Simulation summary

1. YAlN2 (P3m1, No. 156), at 3 GPa: GGA-PBEsol cell volume per atom 13.8 A^3/atom